formula & symmetry & case & method & remark & result & measured \\
\hline
ZrSi & Cmmm & - & GGA-PBEsol & - & mass density 5.672 g/cc; ⟨d$_{NN}$⟩ 2.735 Å; cell length a 3.887 Å; b-axis lattice constant 4.670 Å; c-axis lattice parameter 3.848 Å; ⟨d$_{NN}$⟩ (Zr site, 12-fold coordination) 2.933 Å & ZrSi (phase not stated): density = 5.56 g/cm³ (X-ray) \\
Ti$_{3}$NbSi$_{8}$ & Cm & - & GGA-PBEsol & - & mass density 4.511 g/cc; ⟨d$_{NN}$⟩ 2.492 Å; cell length a 7.042 Å; b-axis lattice constant 7.164 Å; c-axis lattice parameter 6.956 Å; β angle of the conventional unit cell 104.6 deg & - \\
CSiO$_{4}$ & F$\bar{4}$3m & - & r²SCAN & - & mass density 2.173 g/cc; ⟨d$_{NN}$⟩ 1.403 Å; cell length a 6.827 Å; ⟨d$_{NN}$⟩ (C site, 4-fold coordination) 1.365 Å & - \\
ordered Ge$_{0.75}$Sn$_{0.25}$ & P$\bar{6}$m2 & - & LDA & - & mass density 6.995 g/cc; ⟨d$_{NN}$⟩ 2.906 Å; cell length a 3.106 Å; c-axis lattice parameter 9.564 Å; ⟨d$_{NN}$⟩ (Ge site, 12-fold coordination) 3.023 Å & - \\
ZrSiGe$_{2}$ & P$\bar{4}$m2 & - & r²SCAN & - & mass density 4.389 g/cc; ⟨d$_{NN}$⟩ 2.490 Å; cell length a 4.028 Å; c-axis lattice parameter 24.68 Å; ⟨d$_{NN}$⟩ (Zr site, 4-fold coordination) 2.653 Å & - \\
Mg$_{4}$Ag$_{3}$Au & Im$\bar{3}$m & -0.75% biaxial strain parallel to (001) & r²SCAN & doubtful: the k-mesh, or the interpolation on it, may be too coarse & mass density 7.238 g/cc; ⟨d$_{NN}$⟩ 2.845 Å; shortest Mg nearest-neighbour distance 2.845 Å; d$_{max}$ from Mg to its first coordination shell 2.845 Å; ε$_{⊥}$ (normal to the (001) plane) 0.818 % & - \\
RhPt & R$\bar{3}$m & - & GGA-PBEsol & - & mass density 17.35 g/cc; ⟨d$_{NN}$⟩ 2.717 Å; cell length a 2.727 Å; c-axis lattice parameter 13.28 Å; ⟨d$_{NN}$⟩ (Rh site, 12-fold coordination) 2.722 Å & - \\
NaCuAl$_{2}$O$_{4}$ & P$\bar{6}$m2 & - & GGA-PBE & - & mass density 3.914 g/cc; ⟨d$_{NN}$⟩ 1.937 Å; cell length a 2.908 Å; c-axis lattice parameter 11.85 Å; ⟨d$_{NN}$⟩ (Na site, 2-fold coordination) 2.098 Å & - \\
Cs$_{2}$SnI$_{6}$ double perovskite & - & -2% biaxial strain parallel to (001) & GGA-PBEsol & - & mass density 5.019 g/cc; ⟨d$_{NN}$⟩ 3.120 Å; shortest Cs nearest-neighbour distance 4.005 Å; d$_{max}$ from Cs to its first coordination shell 4.093 Å; ε$_{⊥}$ (normal to the (001) plane) 2.314 % & - \\
CeLaTa$_{2}$S$_{2}$ & P4mm & - & GGA-PBE & - & mass density 8.092 g/cc; ⟨d$_{NN}$⟩ 2.763 Å; cell length a 3.900 Å; c-axis lattice parameter 9.514 Å; mean first-shell distance at the S site 2.821 Å & - \\
KI3 & I4/mmm & - & GGA-PBEsol & - & mass density 4.299 g/cc; ⟨d$_{NN}$⟩ 3.265 Å; cell length a 4.617 Å; c-axis lattice parameter 15.21 Å; ⟨d$_{NN}$⟩ (K site, 4-fold coordination) 3.265 Å & - \\
NbSi$_{7}$C$_{8}$ & Cm & - & r²SCAN & - & mass density 3.694 g/cc; ⟨d$_{NN}$⟩ 1.897 Å; cell length a 21.34 Å; b-axis lattice constant 3.102 Å; c-axis lattice parameter 5.414 Å; β angle of the conventional unit cell 104.6 deg & - \\